A Zn atom (bonded to 4 O; to 5 O without the defect; 2.07 Å from the defect) at an O vacancy (charge 0; the missing O was bonded to 1 In, 1 Ga and 2 Zn; nearest metals Zn at 2.1 Å, Ga at 2.2 Å, In at 2.3 Å, Zn at 2.4 Å and Zn at 3.0 Å) in amorphous InGaZnO4 of low density (4.75 g/cm³) was studied in r2SCAN (remark: not checked against measurements; a learned potential made the glass; with the core hole its sign may differ), where its initial-state contribution to the Zn 1s binding energy shift from the average over Zn atoms in the defect-free film equals 0.25 eV and its initial-state contribution to the Zn 1s binding energy shift, referenced to the same atom with no defect present equals 0.68 eV.